Calculated properties

Mg3Ni2Al2O8 (C2/m)
functional: r²SCAN+U
energy of formation: -2.64 eV/atom

Ac2Ti2As2O3 (I4/mmm)
functional: r2SCAN
shear modulus: 57 GPa

(CH4O)(Cl2) (P2_1)
functional: r²SCAN+D4
volume: 14.7 Å³/atom

Sr2CdPb (Fm-3m)
functional: r2SCAN
density: 6.12 g/cm³
energy above competing phases: 2 meV/atom
cohesive energy: 2.46 eV/atom
states at Fermi level: 0.09 per eV per atom

SrTi(BO3)2 (R-3c)
functional: HSE06
calculated band gap: 4.92 eV

SmTiO3 (Pnma)
functional: r2SCAN
volume: 11.9 Å³/atom

ZnCl2 (zinc dichloride) (P-31m)
functional: r2SCAN
energy of formation: -1.27 eV/atom
experimental value: ZnCl2 (phase not stated): formation enthalpy = -415.05 kJ/mol, or -1.4339 eV/atom (298.15 K)

Gd4Ag15In5 (R3m)
functional: r2SCAN
remark: the magnetic order is undecided
largest atomic moment: 7.30 μB
size of the spin polarisation at Fermi level: 55 %
lead of parallel spins over the best other order: 0.0 meV per magnetic atom

Ge2O3Cl2 (R-3)
functional: r²SCAN+rVV10
energy of formation: -1.48 eV/atom

Ca2MnNbO6 (P2_1/c)
functional: PBE
density: 4.56 g/cm³
energy above competing phases: 18 meV/atom
cohesive energy: 5.98 eV/atom
states at Fermi level: 0.18 per eV per atom

KLaF4 (potassium lanthanum fluoride) (R-3m)
functional: r2SCAN
volume: 17.8 Å³/atom

Ni6Ge2B (P-62m)
functional: r2SCAN
calculated band gap: 0.00 eV